Simulation summary

When a neutral copper antisite on the tungsten site in TiWCu (P3m1) (relative to the pure elements, supercell of 27 atoms) is calculated with SevenNet-l3i5 (machine-learned potential), the formation energy E_f is 0.1 eV.